compound & system & method & remark & result \\
\hline
clean Cu(111) & reaction RuO4 → RuO3* + O* at a full inhibitor layer of trichloro(propyl)silane (bound by Si(nPr)Cl3 → SiC3H7Cl2* + Cl*; 2.0 per nm²), less one molecule per cell,, surface cell area 1.48 nm² & r2SCAN+rVV10 & the inhibitors move aside, over an unknown barrier & reacting Ru-O distance at the transition state 2.59 angstrom; reacting Ru-Cu distance at the transition state 2.61 angstrom; reacting O-Cu distance at the transition state 1.87 angstrom \\
pristine (100) surface of TiN & reaction RuO4 → RuO3* + O* at a full inhibitor layer of ethanethiol (bound by EtSH → C2H5S* + ½ H2; 5.0 per nm²), less one molecule per cell,, surface cell area 1.78 nm² & r2SCAN+rVV10 & its electronic state is in doubt; other bonds change too; the inhibitors move aside, over an unknown barrier & reacting Ru-O distance at the transition state 2.40 angstrom; reacting Ru-Ti distance at the transition state 3.11 angstrom; reacting O-Ti distance at the transition state 2.04 angstrom \\
methyl-terminated amorphous SiO2 with residual OH (2.8 Si-CH3 and 1.4 OH per nm²), a model of SiOCH & reaction [C2H3O2]* + Ru(acac)3 → acac* + [C2H3O2]Ru(acac)2 (Ru(acac)3 = tris(acetylacetonato)ruthenium) at a full inhibitor layer of acetic acid (bound by AcOH + OH* → C2H3O2* + H2O; 0.7 per nm²), surface cell area 1.45 nm² & r2SCAN+rVV10 & an unconfirmed saddle; one patch of a glass that a learned potential made; the slab may have a lower form & shortest of the 3 reacting Ru–O distances at the transition state 2.02 angstrom; d(Ru–O)_TS, longest of 3 reacting pairs 3.05 angstrom; reacting O-Si distance at the transition state (shorter of two) 1.94 angstrom; d_long(O-Si) of the reacting pairs at the TS 1.95 angstrom \\
bare Ru(0001) & reaction RuO4 → RuO3* + O* at a full inhibitor layer of pivalic acid (bound by tBuCOOH → C5H9O2* + ½ H2; 3.8 per nm²), less one molecule per cell,, 1.57 nm² cell & r2SCAN+rVV10 & an unconfirmed saddle; other bonds change too & reacting Ru-O distance at the transition state (shorter of two) 2.03 angstrom; d_long(Ru-O) of the reacting pairs at the TS 2.50 angstrom \\